DFT results

Calculations on orthorhombic BaCaP2Zn [Cmc2_1] with r2SCAN+rVV10 and r2SCAN (remark: signs depend on the cell's orientation) yield a piezoelectric stress coefficient (e15) of 0.18 C/m², a piezoelectric stress coefficient (e24) of 0.37 C/m², a piezoelectric stress coefficient (e31) of 0.22 C/m², a piezoelectric stress coefficient (e32) of 0.69 C/m² and a piezoelectric stress coefficient (e33) of -1.12 C/m².
With r2SCAN and r2SCAN+rVV10, we obtain for monoclinic HIO4Zn [Cc] (remark: signs depend on the cell's orientation) an ions' part of the Pockels coefficient (r42) of 3.37 pm/V, an ions' part of the Pockels coefficient (r31) of -3.16 pm/V, an ions' part of the Pockels coefficient (r23) of 2.22 pm/V, an ions' part of the Pockels coefficient (r13) of 2.61 pm/V, an ions' part of the Pockels coefficient (r33) of 1.43 pm/V and an ions' part of the Pockels coefficient (r21) of -2.14 pm/V.
With r2SCAN+rVV10, we obtain for CaLaPS [R3m] (at 300 K) a lattice thermal conductivity of 7.0 W/(m K), an isotopically pure lattice thermal conductivity of 7.1 W/(m K), a lattice thermal conductivity in 100 nm grains of 4.6 W/(m K), a lattice thermal diffusivity of 4.6 mm²/s, an isochoric heat capacity of 1.51 MJ/(m³ K) and a heat capacity weighted anharmonic linewidth percent of frequency of 1.0.
With r2SCAN, we obtain for Ni2SeS [Cmm2] (at 300 K) a median free path (heat carriers) of 34 nm, a median speed (heat carriers) of 1.9 km/s and a median lifetime (heat carriers) of 16 ps.